HSE06 gives a Ti–N defect pair (Ti_Mg–N_O) in MgO (magnesium oxide) (q = +2, S = 1/2, approximately C_2v symmetry) a total spin population on the Mg atoms of 0.04 electrons, a total spin population on the N atoms of 0.76 electrons, a total spin population on the O atoms of 0.22 electrons and a total spin population on the Ti atoms of -0.02 electrons.